DFT-r2SCAN predicts that Zn2BeTe3 (Cc) has a DOS effective mass of electrons m_de of 0.577 mₑ, a lightest principal electron mass of 0.23 mₑ, an electron effective mass in the heaviest direction of 0.65 mₑ, a CB to CB+1 separation ΔE at the CBM k-point of 0.09 eV, a hole density-of-states effective mass of 1.305 mₑ and a hole effective mass in the lightest direction of 0.421 mₑ.
r²SCAN+rVV10 predicts that BaCuZnAs2 (I-4m2) has a theoretical E_gap of 0.00 eV.
r²SCAN, from the Fermi surface predicts that Sr3Pd2Bi2S (R-3m) has a directionally averaged Drude plasma energy of 3.77 eV.
rev-vdW-DF2 predicts that Ge2TeI2 (R-3m) has a cell volume per atom of 32.2 Å3/atom.
r²SCAN+rVV10 fit to orders gives NaMnBi (P4/nmm) (transition: Néel) a mean-field T_N from exchange constants fitted to magnetic orderings of 969 K, a θ_CW (fit to energies of magnetic configurations) of -1405 K, a magnon bandwidth W from a fit to the energies of magnetic configurations of 111 meV and a spin-wave speed c from a spin model fitted to the energies of magnetic orderings of 25.1 km/s.
DFT-r2SCAN predicts that B2TeO6 (P2_1/c) has a formation enthalpy of -1.60 eV/atom.
In the lab, WO3 (P21/c) shows an electronic permittivity of 5 (300 K). DFT-r2SCAN gives WO3 (P6_3cm) an electronic contribution to the dielectric constant of 4.74, a min ω_opt(Γ) of -35 cm^-1 and a maximum phonon frequency ω_max at Γ (with NAC) of 1055 cm^-1.
DFT-r2SCAN predicts that LiMgPtAs (F-43m) has a magnetic moment per atom of 0.00 μ_B/atom.